First-principles data

When an H atom (neighbours Ga at 1.70 Å (which has 5 O), Zn at 1.79 Å (3 O); nearest O at 2.60 and 2.60 Å) at interstitial H (charge -1; as H on metal; nearest metals Ga at 1.7 Å, Zn at 1.8 Å, Ga at 2.9 Å, Zn at 2.9 Å and Ga at 3.2 Å) in amorphous InGaZnO4 is calculated with LAK on r2SCAN geometries (remark: such values missed their lab check, which had only other elements; a learned potential made the glass; usually not the lowest form at this charge), the C_Q(²H) is 0.063 MHz and the electric-field-gradient (EFG) asymmetry η is 0.22.